Computed values

Within VASP (PBEsol, Makov-Payne), Sn–VO–Nb complex (threefold O site) in polar-phase HfO2 for Δμ(O) = −4 eV is found to have an adiabatic detrapping energy of the first captured electron of 2.82 eV, an optical detrapping energy of the first captured electron of 3.96 eV and an Eb of -0.137 eV.